| Crystal | Symmetry | Method | Result |
|---|---|---|---|
| Sr$_{2}$Ca$_{4}$As$_{3}$F$_{2}$ | I4/mmm, No. 139 | r²SCAN | resistivity × MFP, worst axis 919 ×10⁻¹⁶ Ω m² |
| Ti$_{4}$CrPd$_{3}$ | P4/mmm, No. 123 | r²SCAN | resistivity × MFP, worst axis 19.6 ×10⁻¹⁶ Ω m²; charge-current spin polarization P$_{j}$ -6 % |
| Mg2Ag5Ga2 | C2/c | r²SCAN | resistivity × MFP, worst axis 18.4 ×10⁻¹⁶ Ω m² |
| ScAg$_{2}$Si$_{2}$ | I4/mmm, No. 139 | r²SCAN | resistivity × MFP, worst axis 21.7 ×10⁻¹⁶ Ω m² |
| Sc$_{2}$CrInC | P4/mmm, No. 123 | r²SCAN | resistivity × MFP, worst axis 22.6 ×10⁻¹⁶ Ω m² |
| tetragonal Al2Au2Nd | P4/nmm, tetragonal | r²SCAN | resistivity × MFP, worst axis 19.5 ×10⁻¹⁶ Ω m² |
| CaPd$_{4}$P$_{3}$ | P4/mmm, No. 123 | r²SCAN | resistivity × MFP, worst axis 14.1 ×10⁻¹⁶ Ω m² |
| Sc2IrGa5 | I4/mmm | r²SCAN | resistivity × MFP, worst axis 12.5 ×10⁻¹⁶ Ω m² |
| LaCoSn$_{5}$ | P4/mmm, No. 123 | r²SCAN | resistivity × MFP, worst axis 31.8 ×10⁻¹⁶ Ω m² |
| VMoRhPt | Pmmm, No. 47 | r²SCAN | resistivity × MFP, worst axis 8.73 ×10⁻¹⁶ Ω m² |
| Cu$_{2}$AsSeS$_{2}$ | Cmc2$_{1}$, No. 36 | r²SCAN | resistivity × MFP, worst axis 36.9 ×10⁻¹⁶ Ω m² |
| Y$_{2}$ScTe$_{3}$ | Immm, No. 71 | r2SCAN+rVV10 | resistivity × MFP, worst axis 19.3 ×10⁻¹⁶ Ω m² |
| MgRhSn4 | I4/mcm | r²SCAN | resistivity × MFP, worst axis 23.9 ×10⁻¹⁶ Ω m² |
| Y5Si2Se2 | Cmce | r²SCAN | resistivity × MFP, worst axis 38.4 ×10⁻¹⁶ Ω m²; charge-current spin polarization P$_{j}$ 1 % |
| IrAl3 | P42/mnm | r²SCAN | resistivity × MFP, worst axis 277 ×10⁻¹⁶ Ω m² |
| SrPt$_{2}$Al | R$\bar{3}$m, No. 166 | r²SCAN | resistivity × MFP, worst axis 24.8 ×10⁻¹⁶ Ω m² |